Calculated properties

gaseous MnO(OH)2, name: dihydroxooxomanganese by ωB97M-V//ωB97X-D3(BJ) (remark: spin-contaminated) -> O 2p character of the orbital vacated on vertical ionization 74 %, Mn 3d character of the orbital vacated on vertical ionization 25 %, √⟨r²⟩ of the orbital emptied upon vertical ionization 1.2 Å